| Crystal | Symmetry | Case | Functional | Remark | Result |
|---|---|---|---|---|---|
| CaPbSn2Te4 | Cmmm | - | HSE06 | - | calculated E_g 0.5 eV |
| trigonal Mo2Se10Sn2V | P-3m1 | using the Sn2VMo2S10 cell parameters | rVV10 | - | net magnetization 0.1 μB/atom |
| rhombohedral BiCa2I | R-3m | - | MACE-MPA-0 (machine-learned potential) | without LO-TO splitting | ω_max(Γ) 164 cm^-1 |
| Cr4Mg | I4/m | on the lattice of Cr4Al | PET-OMat-S (machine-learned potential) | - | VRH shear modulus G 62.39 GPa; Young's modulus (Voigt–Reuss–Hill average) 170.4 GPa; elastic stiffness c11 284.6 GPa; elastic stiffness c12 178.2 GPa; elastic stiffness c13 158.4 GPa; elastic stiffness c33 340.9 GPa |
| monoclinic C4H6 | C2/m | - | HISS | - | calculated E_g 6.6 eV |
| La4Ir3Ge | Pmm2 | at 6 GPa | MACE-MPA-0 (machine-learned potential) | - | average volume per atom 23 Å3/atom |
| monoclinic SSeZn2 | Cm | Cm-type order, 61% pairs of dissimilar atoms | LDA | - | ΔH_f -0.8 eV per atom |
| HfW4Si3C8 | P3m1 | - | r²SCAN | - | average volume per atom 12 Å3/atom |
| hexagonal AuMgP | P63/mmc | - | r²SCAN | - | ΔH_f -0.3 eV per atom |
| monoclinic Au2Ca4Se | P21/m | - | HSE06 | - | density of states within about 0.4 eV of the Fermi energy 0.365 states/eV per atom |
| cubic CPuRu3 | Pm-3m | - | HSE06 | - | net magnetization 0.8 μB/atom |
| trigonal SeSiTa2Te | P3m1 | - | rev-vdW-DF2 | - | density of states within about 0.2 eV of the Fermi energy 0.268 states/eV per atom; VRH shear modulus G 32.27 GPa; Young's modulus (Voigt–Reuss–Hill average) 80.64 GPa; elastic stiffness c11 144.3 GPa; elastic stiffness c12 34.65 GPa; elastic stiffness c13 23.62 GPa |